| crystal | space group | system | functional | remark | result | expt. |
|---|---|---|---|---|---|---|
| perovskite MnVO₃(121) surface | - | - | r2SCAN | perhaps lowered by a distortion | surface formation energy 1.01 J m-2 | - |
| barium vanadium oxide BaVO₃ | P6₃/mmc | - | PBEsol | - | cell volume per atom 12.6 Å3/atom | - |
| Nb2Ge | I4/mcm | - | r2SCAN | - | modulus of rigidity (G) 94 GPa; modulus of elasticity 242 GPa | - |
| CsK2P | Fm-3m | - | r2SCAN+rVV10 | - | modulus of rigidity (G) 11 GPa; modulus of elasticity 28 GPa | - |
| ZnBeS2 | Pmm2 | - | HSE06 | - | magnetic moment 0.00 μB/atom | - |
| Zr5Cu4 | I4/mmm | (107) surface | r2SCAN | - | surface formation energy 1.83 J m-2 | - |
| iron cobalt boride Fe₅CoB₂ | Pmn2₁ | (120) surface | r2SCAN | - | surface formation energy 2.78 J m-2 | - |
| zirconium tin oxide ZrSn₃O₈ | Pmmm | - | HSE06 | - | computed min. direct gap 3.36 eV | - |
| copper gold niobium selenide Cu₃Au₃Nb₂Se₈ | R3m | temperature: 300 | r2SCAN | - | κ_L along c at 300 K (r2SCAN-BTE) 0.67 W/(m·K) | - |
| MgAl₂SiP₄(110) surface | Pmc2₁ | - | r2SCAN+rVV10 | - | surface formation energy 1.10 J m-2 | - |
| zinc titanium molybdenum oxide Zn₃Ti₄Mo₃O₂₀ | P2/c | - | r2SCANh | - | cell volume per atom 10.6 Å3/atom | - |
| NaBiO2 | C2/c | - | r2SCAN | - | modulus of rigidity (G) 25 GPa; modulus of elasticity 63 GPa | - |
| AlHF2 | C2/c | - | r2SCAN | - | cell volume per atom 10.2 Å3/atom | - |
| A7 Sb(011̄2) surface | - | - | r2SCAN+rVV10 | - | WF 4.26 eV | Sb (R-3m): work function 4.7 eV |
| indium aluminum sulfide In₃AlS₆ | R3 | - | r2SCAN | - | cell volume per atom 20.9 Å3/atom | - |
| (NO)(CO2)(BF4) | P21/m | - | r2SCAN+rVV10 | - | magnetic moment 0.00 μB/atom | - |
| Ga₆W₁₁Te₅Se₆S₁₇ | P3 | - | HSE06 | - | computed band gap E_g 1.01 eV | - |
| Cu₂SiTe₂Se | Cmc2₁ | - | r2SCAN | - | formation energy per atom -0.16 eV per atom | - |
| vanadium sulfide VS | Cmcm | - | Boltzmann equation in r2SCAN+rVV10 | - | fraction of the phonon thermal conductivity carried by interband tunneling at 300 K (r2SCAN BTE) 1.79 %; mean relative spectral width of the phonon modes at 300 K from Boltzmann transport theory at the r²SCAN level 0.97 % | - |
| IrPdIn2 | P4/mmm | - | r2SCAN+rVV10, with independent particles | - | film extinction coefficient at 193 nm 2.11; refractive index n of the film at 193 nm 2.15; thickness giving an optical density (OD) of 3 at a wavelength of 193 nm 50 nm | - |
| lanthanum niobium sulfide LaNb₃S₆ | P6̄2m | temperature: 300 | Boltzmann equation in PET-MAD, on a structure that the potential relaxed and DFT didn't | - | off-diagonal share of the lattice thermal conductivity at 300 K in an MLIP-based BTE calculation 0.99 %; four-phonon scattering fraction for heat-carrying phonons at 300 K (BTE, MLIP) 5.1 %; κ-weighted median phonon MFP (MLIP, BTE, 300 K) 47.4 nm; κ_ph(300 K) along a from Boltzmann transport with a machine-learned force field 12.62 W/(m·K); b-axis lattice thermal conductivity at 300 K (machine-learned interatomic potential, phonon BTE) 12.62 W/(m·K); κ_L,c(300 K) from MLIP + phonon BTE 5.97 W/(m·K) | - |
| hafnium tantalum nitride Hf₃TaN₄ | Pm3̄m | - | r2SCAN | - | bulk modulus B_0 298 GPa | - |
| platinum tin oxide PtSnO₄ | C2/m | temperature: 300 | Boltzmann equation in r2SCAN | - | average lattice thermal conductivity at 300 K from the Boltzmann transport equation with r2SCAN 34.08 W/(m·K); r2SCAN phonon thermal conductivity κ_ph in the direction of poorest heat conduction at 300 K 12.01 W/(m·K); lattice thermal conductivity anisotropy κ_max/κ_min at 300 K (r2SCAN) 5.7; average frequency-normalised phonon broadening at 300 K at the r2SCAN level 0.5 %; fraction of the phonon thermal conductivity carried by interband tunneling at 300 K (r2SCAN BTE) 0.00 % | - |
| lithium copper selenide LiCuSe | F4̄3m | - | HSE06 | - | computed band gap E_g 1.77 eV | - |